Computed values

Hf_Mo defect in a free-standing 2H-MoS2 monolayer by HSE06 → most stable charge with Fermi level in mid gap -1 e, highest stable charge 0.00 e, lowest stable charge -2 e
C_S defect in a free-standing 2H-WS2 monolayer by HSE06 → most stable charge with Fermi level in mid gap 0.00 e, highest stable charge 0.00 e, lowest stable charge -1 e
an adatom of Pd on free-standing monolayer 2H-WSe2 by HSE06 → most stable charge with Fermi level in mid gap 0.00 e, only stable charge 0.00 e
(SH)_N in free-standing monolayer h-BN by r²SCAN+rVV10 → most stable charge with Fermi level in mid gap 0.00 e
H_Se defect in a free-standing 2H-MoSe2 monolayer by HSE06 → most stable charge with Fermi level in mid gap 0.00 e, highest stable charge 1 e, lowest stable charge -1 e
substitutional N on one Te site with an adjacent Te vacancy on the opposite side of free-standing monolayer 2H-MoTe2 by HSE06 → most stable charge with Fermi level in mid gap 0.00 e, highest stable charge 1 e, lowest stable charge -1 e